Simulation summary

When gaseous PhCHO (name: benzaldehyde) is calculated with ωB97M-V//ωB97X-D3(BJ), the vertical ionization energy is 9.61 eV, the adiabatic ionization energy is 9.37 eV and the adiabatic electron affinity is 0.36 eV.
When Ca and Ti co-doped wurtzite GaN (16.7% and 16.7% of cation sites, respectively) ((0001) film at 0% biaxial strain, one quasi-random Ga32Ca8Ti8N48 cell) is calculated with r²SCAN (remark: not checked against measurements), the lattice constant a is 3.307 Å and the lattice constant c is 5.259 Å.
When an O vacancy in amorphous Ga-Zn oxide (Ga:Zn = 1:1) (mean over samples) is calculated with HSE (remark: a learned potential made the glass; not checked against measurements; the RPA puts such levels lower in energy), the transition level below conduction band (+2/0, between each charge's most stable site) is 0.08 eV.
We ran r²SCAN with semicore states on a Ga atom (bonded to 4 O at 1.79 to 1.89 Å) in a-InGaO (In:Ga = 1:5) (defect-free, quenched sample 2) (remark: such values missed their lab check; a learned potential made the glass) and found that its quadrupole coupling C_Q of ⁷¹Ga is -23.4 MHz.
We ran r²SCAN on an O atom (neighbours Ga at 1.83 Å (which has 4 O), Ga at 1.85 Å (3 O); 2.67 Å from the defect) at interstitial H (charge -1; as H on metal; nearest metals Ga at 1.5 Å, Ga at 2.7 Å, In at 2.8 Å, Ga at 3.0 Å and Ga at 3.0 Å) in In-Ga-Zn oxide (amorphous, 1:2:1 metal atomic ratio) (remark: not checked against measurements; a learned potential made the glass; usually not the lowest form at this charge; includes a lasting rearrangement of the glass; without the cell's charged background, about 0.2 eV higher per unit of positive charge; with the core hole its sign may differ) and found that its initial-state O 1s binding-energy shift (relative to its element's mean in the defect-free film) is -0.68 eV and its initial-state O 1s binding-energy shift (relative to the same atom without the defect) is -0.13 eV.
When the gas-phase dissociation i-C3F7I → CF3CFICF2 + F (parent molecule: heptafluoro-2-iodopropane) is calculated with PBE0-D3(BJ)//ωB97X-D3(BJ) (remark: not checked against measurements), the bond dissociation energy at 0 K is 4.96 eV.
We ran PBEsol on r²SCAN geometries on an interstitial metal impurity, Cu, in hydrogenated amorphous Si with 10 at.% H (mean over cells' lowest sites) (remark: not checked against measurements; a learned potential made the glass) and found that its transition level above valence band (+1/-1) is 0.61 eV.
We ran LAK on r²SCAN geometries on an O atom (bonded to 3 Ga; 2.37 Å from the defect) at an O vacancy (charge +2; the missing O was bonded to 3 Ga; nearest metals Ga at 2.4 Å, Ga at 2.4 Å, Ga at 3.0 Å, Ga at 3.2 Å and Ga at 3.5 Å) in amorphous form of Ga2O3 (remark: such values missed their lab check; a learned potential made the glass; includes a lasting rearrangement of the glass) and found that its quadrupole coupling C_Q of ¹⁷O is 5.02 MHz.